Calculated properties

According to hybrid DFT (HSE06), Lu₂ZnIn (space group I4/mmm, no. 139) has an atomic volume of 23.4 Å³/atom.
At the DFT-PBEsol level, Y₂ScAlS₆ (space group R3, no. 146) shows an atomic volume of 21.2 Å³/atom.